| formula | symmetry | theory | result |
|---|---|---|---|
| LiFeP3O9 | P212121 | r2SCAN+U | field gradient Vzz (Li) 0.111 ×10²¹ V/m²; field gradient's asymmetry (Li) 0.90; quadrupole coupling size (Li) 0.107 MHz; highest NQR line (Li) 0.060 MHz; field gradient Vzz (Fe) 18.0 ×10²¹ V/m²; field gradient's asymmetry (Fe) 0.06 |
| Rb3PO3S | R3c | r²SCAN | field gradient Vzz (Rb) -5.50 ×10²¹ V/m²; field gradient's asymmetry (Rb) 0.94; quadrupole coupling size (Rb) 17.7 MHz; highest NQR line (Rb) 10.1 MHz; field gradient Vzz (P) 3.79 ×10²¹ V/m²; field gradient's asymmetry (P) 0.00 |
| Zn2AuGaTe4 | I-42m | r2SCAN+rVV10 | field gradient Vzz (Zn) 0.51 ×10²¹ V/m²; field gradient's asymmetry (Zn) 0.00; quadrupole coupling size (Zn) 1.51 MHz; highest NQR line (Zn) 0.454 MHz; field gradient Vzz (Ga) -0.89 ×10²¹ V/m²; field gradient's asymmetry (Ga) 0.00 |
| β-V3S | - | r²SCAN | field gradient Vzz (S) 2.07 ×10²¹ V/m²; field gradient's asymmetry (S) 0.56; quadrupole coupling size (S) 3.48 MHz; highest NQR line (S) 1.83 MHz |
| Y2ScZnN | P4/mmm | r²SCAN | field gradient Vzz (Y) -11.6 ×10²¹ V/m²; field gradient's asymmetry (Y) 0.03; field gradient Vzz (Sc) -10.3 ×10²¹ V/m²; field gradient's asymmetry (Sc) 0.00; quadrupole coupling size (Sc) 54.9 MHz; highest NQR line (Sc) 11.8 MHz |
| Zr4GaGe3 | Pm | r²SCAN | field gradient Vzz (Ga) -4.37 ×10²¹ V/m²; field gradient's asymmetry (Ga) 0.29; quadrupole coupling size (Ga) 18.1 MHz; highest NQR line (Ga) 9.15 MHz |
| LiTlY2Cl8 | P2/m | r2SCAN+rVV10 | field gradient Vzz (Li) 0.118 ×10²¹ V/m²; field gradient's asymmetry (Li) 0.54; quadrupole coupling size (Li) 0.114 MHz; highest NQR line (Li) 0.060 MHz; field gradient Vzz (Tl) 10.1 ×10²¹ V/m²; field gradient's asymmetry (Tl) 0.88 |
| BiRe3O12 | R3c | r²SCAN | field gradient Vzz (Bi) -9.17 ×10²¹ V/m²; field gradient's asymmetry (Bi) 0.00; quadrupole coupling size (Bi) 93.6 MHz; highest NQR line (Bi) 15.6 MHz; field gradient Vzz (Re) -10.3 ×10²¹ V/m²; field gradient's asymmetry (Re) 0.61 |
| CaY4S7 | Cm | r²SCAN | field gradient Vzz (Ca) -0.26 ×10²¹ V/m²; field gradient's asymmetry (Ca) 0.36; quadrupole coupling size (Ca) 0.252 MHz; highest NQR line (Ca) 0.053 MHz |
| RbInGa2Cl8 | P-3 | r2SCAN+rVV10 | field gradient Vzz (Rb) 0.043 ×10²¹ V/m²; field gradient's asymmetry (Rb) 0.00; quadrupole coupling size (Rb) 0.140 MHz; highest NQR line (Rb) 0.070 MHz; field gradient Vzz (In) -3.42 ×10²¹ V/m²; field gradient's asymmetry (In) 0.00 |
| Li3Tc2O6 | C2/m | r²SCAN | field gradient Vzz (Tc) -4.76 ×10²¹ V/m²; field gradient's asymmetry (Tc) 0.88; quadrupole coupling size (Tc) 14.8 MHz; highest NQR line (Tc) 2.31 MHz |
| CuScOTe | P4/nmm | r²SCAN | field gradient Vzz (Te) 18.8 ×10²¹ V/m²; field gradient's asymmetry (Te) 0.00 |
| RbBaAlTe3 | Cmcm | r2SCAN+rVV10 | field gradient Vzz (Rb) -1.08 ×10²¹ V/m²; field gradient's asymmetry (Rb) 0.52; quadrupole coupling size (Rb) 3.50 MHz; highest NQR line (Rb) 1.83 MHz; field gradient Vzz (Ba) -6.27 ×10²¹ V/m²; field gradient's asymmetry (Ba) 0.97 |
| PtIn6Si2O9 | Fm-3m | r²SCAN | field gradient Vzz (Pt) 0.00 ×10²¹ V/m²; field gradient Vzz (In) -18.3 ×10²¹ V/m²; field gradient's asymmetry (In) 0.00; quadrupole coupling size (In) 342 MHz; highest NQR line (In) 57.0 MHz; field gradient Vzz (Si) 0.00 ×10²¹ V/m² |
| C6H18F4O2P2Si | P21/c | r2SCAN+rVV10 | field gradient Vzz (Si) 2.65 ×10²¹ V/m²; field gradient's asymmetry (Si) 0.16; field gradient Vzz (P) 4.11 ×10²¹ V/m²; field gradient's asymmetry (P) 0.21; field gradient Vzz (O) 11.4 ×10²¹ V/m²; field gradient's asymmetry (O) 0.34 |
| YHS | P-6m2 | r²SCAN | field gradient Vzz (S) 1.71 ×10²¹ V/m²; field gradient's asymmetry (S) 0.00; quadrupole coupling size (S) 2.87 MHz; highest NQR line (S) 1.44 MHz |
| SrAs2O4 | C2 | r2SCAN+rVV10 | field gradient Vzz (Sr) 5.45 ×10²¹ V/m²; field gradient's asymmetry (Sr) 0.22; quadrupole coupling size (Sr) 40.2 MHz; highest NQR line (Sr) 6.67 MHz |
| Hg2SnSiAs4 | I-4 | r2SCAN+rVV10 | field gradient Vzz (Sn) -1.04 ×10²¹ V/m²; field gradient's asymmetry (Sn) 0.00; field gradient Vzz (Si) 0.07 ×10²¹ V/m²; field gradient's asymmetry (Si) 0.00; field gradient Vzz (As) -9.72 ×10²¹ V/m²; field gradient's asymmetry (As) 0.82 |
| MgZr2Al | P4/mmm | r²SCAN | field gradient Vzz (Mg) -0.94 ×10²¹ V/m²; field gradient's asymmetry (Mg) 0.00; quadrupole coupling size (Mg) 4.51 MHz; highest NQR line (Mg) 1.35 MHz; field gradient Vzz (Zr) 3.43 ×10²¹ V/m²; field gradient's asymmetry (Zr) 0.90 |
| AgZr2TeO8 | C2/m | r²SCAN | field gradient Vzz (Te) -6.31 ×10²¹ V/m²; field gradient's asymmetry (Te) 0.67 |
| Ca2MgPd5Zn2 | P4/mbm | r²SCAN | field gradient Vzz (Ca) -1.23 ×10²¹ V/m²; field gradient's asymmetry (Ca) 0.80; quadrupole coupling size (Ca) 1.21 MHz; highest NQR line (Ca) 0.242 MHz; field gradient Vzz (Mg) -0.72 ×10²¹ V/m²; field gradient's asymmetry (Mg) 0.00 |
| Na5Gd4Si4O16F | I-4 | r²SCAN | field gradient Vzz (Gd) -12.7 ×10²¹ V/m²; field gradient's asymmetry (Gd) 0.47; quadrupole coupling size (Gd) 389 MHz; highest NQR line (Gd) 201 MHz; field gradient Vzz (Si) 1.11 ×10²¹ V/m²; field gradient's asymmetry (Si) 0.27 |
| In4SeS3 | Pmn21 | r2SCAN+rVV10 | field gradient Vzz (Se) -19.2 ×10²¹ V/m²; field gradient's asymmetry (Se) 0.57 |
| Ca2Pt3CuSn4 | P-4m2 | r²SCAN | field gradient Vzz (Ca) 0.84 ×10²¹ V/m²; field gradient's asymmetry (Ca) 0.47; quadrupole coupling size (Ca) 0.832 MHz; highest NQR line (Ca) 0.174 MHz; field gradient Vzz (Cu) 0.70 ×10²¹ V/m²; field gradient's asymmetry (Cu) 0.00 |
| Ba2NiRhZn6 | R-3m | r²SCAN | field gradient Vzz (Ba) -2.50 ×10²¹ V/m²; field gradient's asymmetry (Ba) 0.03; quadrupole coupling size (Ba) 14.3 MHz; highest NQR line (Ba) 7.13 MHz; field gradient Vzz (Ni) 3.99 ×10²¹ V/m²; field gradient's asymmetry (Ni) 0.01 |
| Pd7AgAs2 | I4/mmm | r²SCAN | field gradient Vzz (Ag) 0.38 ×10²¹ V/m²; field gradient's asymmetry (Ag) 0.00; field gradient Vzz (As) -0.61 ×10²¹ V/m²; field gradient's asymmetry (As) 0.00; quadrupole coupling size (As) 4.59 MHz; highest NQR line (As) 2.29 MHz |
| Cs3Tl2Br7 | I4/mmm | r2SCAN+rVV10 | field gradient Vzz (Tl) 0.60 ×10²¹ V/m²; field gradient's asymmetry (Tl) 0.00 |
| Ba4InBi4 | P42/nmc | r2SCAN+rVV10 | field gradient Vzz (Ba) -3.24 ×10²¹ V/m²; field gradient's asymmetry (Ba) 0.51; quadrupole coupling size (Ba) 18.5 MHz; highest NQR line (Ba) 9.64 MHz; field gradient Vzz (In) 1.13 ×10²¹ V/m²; field gradient's asymmetry (In) 0.00 |
| LiCaWF8 | I-4 | r2SCAN+U | field gradient Vzz (Li) 0.21 ×10²¹ V/m²; field gradient's asymmetry (Li) 0.00; quadrupole coupling size (Li) 0.205 MHz; highest NQR line (Li) 0.103 MHz; field gradient Vzz (Ca) -1.74 ×10²¹ V/m²; field gradient's asymmetry (Ca) 0.00 |
| NbMn2Ga5 | I4/mmm | r²SCAN | field gradient Vzz (Nb) -2.47 ×10²¹ V/m²; field gradient's asymmetry (Nb) 0.00; quadrupole coupling size (Nb) 19.1 MHz; highest NQR line (Nb) 3.19 MHz; field gradient Vzz (Mn) 5.25 ×10²¹ V/m²; field gradient's asymmetry (Mn) 0.00 |
| BaAg2CuF6 | P21/c | r2SCAN+U | field gradient Vzz (Cu) -22.4 ×10²¹ V/m²; field gradient's asymmetry (Cu) 0.16; quadrupole coupling size (Cu) 119 MHz; highest NQR line (Cu) 59.8 MHz |
| Ba2ScInTe5 | Cmc21 | r2SCAN+rVV10 | field gradient Vzz (Sc) 0.88 ×10²¹ V/m²; field gradient's asymmetry (Sc) 0.36; quadrupole coupling size (Sc) 4.69 MHz; highest NQR line (Sc) 0.992 MHz; field gradient Vzz (In) 8.62 ×10²¹ V/m²; field gradient's asymmetry (In) 0.86 |